First-principles data

r²SCAN ΔSCF on r²SCAN+rVV10 geometries predicts that a C atom (in C10H14IrO4; bonded to H and 2 C; C-C 1.39 to 1.42 Å) of the adsorbed product of the step O-H* + Ir(acac)3 → O-Ir(acac)2* + Hacac on hydroxylated α-Al2O3(0001), with 15.3 bridging OH per nm² (coverage 0.73 per nm²) (remark: its lab check passed, but had no case like this; the product may have lower forms) has a C 1s binding energy (referenced to the vacuum level of the adsorbate-free surface, calibrated to one measured line) of 287.99 eV.

B2GP-PLYP-D3(BJ)//ωB97X-D3(BJ) predicts that the gas-phase ion-pair formation e⁻ + GaMe2(OtBu) → GaMe(OtBu)⁺ + CH3⁻ + e⁻ (remark: not checked against measurements) has a thermochemical threshold at 0 K of 9.37 eV.

HISS predicts that an interstitial O2 molecule in amorphous In-Ga-Zn oxide (In:Ga:Zn = 4:1:1) (at a site beside a void where it rests at charge 0 as a triplet O2 molecule, with O bonded to no metal, and O bonded to In at 2.59 Å) (remark: a learned potential made the glass; not checked against measurements, and a related check on crystals missed; one site in one model) has an effective Hubbard correlation energy U of the defect of 0.69 eV.

transition-state theory on r²SCAN+rVV10 gives the reaction Ru(PhEt)(Et-chd) → Ru(PhEt)* + Et-chd* (Ru(PhEt)(Et-chd) = (1-ethyl-1,4-cyclohexadiene)(ethylbenzene)ruthenium) at a full inhibitor layer of butanethiol (bound by BuSH → C4H9S* + ½ H2; 5.7 per nm²) on clean (0001) facet of Ru (1.57 nm² cell, gas at 10 Pa) (remark: not checked against measurements; a surface atom is drawn up, over an unknown barrier; from a constrained structure, not a true saddle; its electronic state is in doubt; the final products' energy is unknown; with estimated vibrations) a lg(r_net / s⁻¹) per site, competing pathways excluded, T = 150 °C of -87.6, a lg(r_net / s⁻¹) per site, competing pathways excluded, T = 250 °C of -70.9 and a lg(r_net / s⁻¹) per site, competing pathways excluded, T = 350 °C of -59.6.

CCSD(T)//ωB97X-D3(BJ) gives the Sn(NH2)3 + F channel of gas-phase SnF(NH2)3 dissociation (remark: not checked against measurements) a bond dissociation energy (BDE) at 0 K of 5.11 eV.

rev-vdW-DF2 gives Zn_Sn in free-standing puckered monolayer SnS a most stable charge state for E_F at midgap of 0.00 e.

PBEsol gives HfO2 (polar orthorhombic Pca2₁) doped with Ga on 18.8% of the cation sublattice and charge-balanced by vacancies on 4.69% of O sites (stress-free, one quasi-random Hf26Ga6O61 cell) (remark: not checked against measurements) a unit-cell dimension a of 5.203 Å, a unit-cell parameter b of 4.993 Å and a cell parameter c of 5.039 Å.

PBE0-D3(BJ)//ωB97X-D3(BJ) gives the gas-phase ion-pair formation e⁻ + Rh(Me-amd) → Rh⁺ + Me-amd⁻ + e⁻ (Me-amd: N,N'-dimethylacetamidinato) (remark: not checked against measurements; a ground state's spin is unsure; an atom's spin-orbit lowering may be too small) a thermochemical threshold at 0 K of 8.70 eV.

BEEF-vdW on rev-vdW-DF2 geometries gives an ordered monolayer of the phosphonic acid C12H11O3P (R-PO(OH)2 → RPO3H* + ½ H2, R = biphenyl-4-yl) on clean Cu(100) single-crystal surface (5.26 molecules per nm², 2 per cell) (remark: not checked against measurements; a proton has passed between the heads, so the equation gives their average form) a per-molecule reaction energy ΔE_r (from the uncoated surface and gaseous reactant, ΔE_r < 0 favorable) of -0.96 eV.

r²SCAN+rVV10 with PBEsol's Born charges and ε∞ gives TiO2 in the rutile structure with In on 1 of the Ti sites and F on 1 of the O sites in 8 formula units (lowest arrangement found, stress-free, space group Cm, the ideal rutile cell's axes a ≤ b, single domain at 0 K and fixed strain) (remark: this method missed its lab check; undoped rutile TiO2 comes out much too soft) a b-axis relative permittivity between −1 and +1 MV/cm of 131, an induced dipole moment per unit volume along b at 1 MV/cm (dielectrically stiffer sense) of 11.23 μC/cm2, a stored energy density at 1 MV/cm along the b axis for the stiffer field polarity of 5.31 J/cm³, a field-induced polarization at 1 MV/cm along b in the softer sense of 11.73 μC/cm2 and a stored energy density at 1 MV/cm along the b axis for the softer field polarity of 5.41 J/cm³.

transition-state theory on r²SCAN+rVV10 predicts that bis(ethylcyclopentadienyl)ruthenium adsorbed on a full inhibitor layer of acetylacetone (enol) (bound by Hacac + OH* → C5H7O2* + H2O; 2.8 per nm²) on wurtzite CoO(0001) with 5.7 bridging OH per nm² (a model of cobalt's native oxide) (1.40 nm² cell, gas at 10 Pa) (remark: not checked against measurements; with estimated vibrations) has a log10 of the equilibrium site occupancy (fraction of sites) by the intact molecule at 250 °C, neglecting reactions of -7.4.

RPBE predicts that Li2PdIn [F-43m] (remark: not checked against measurements) has a square of the Drude plasma energy, (ħω_p)² of 47.3 eV².